Calculations on ScNi₂Pt₃ (Cmmm, No. 65) with SCAN (remark: doubtful: it includes the strain energy of another functional's geometry) yield a mixing energy relative to ScNi₅ and ScPt₅ in the P6/mmm structure of -142.1 meV per atom.
Calculations on ScNiPt4 (Cmmm) with DFT-PBEsol (remark: doubtful: the cell and its end members may not have kept one structure) yield a mixing energy relative to ScNi₅ and ScPt₅ in the P6/mmm structure of -78.12 meV per atom.